When a Ta dopant on a Ti site in rutile TiO2 (charge 0, spin 1/2, about C2v symmetry, nucleus: Ti with 6 O at 1.86 to 2.03 Å, 2.86 Å from the atom with the most spin, the higher in isotropic coupling's size of 2 such) is calculated with HSE06 (remark: not checked against measurements; the defect's images may have set the spin's place), the quadrupole coupling eQVzz/h of ⁴⁷Ti is 21.1 MHz and the field-gradient asymmetry η is 0.01.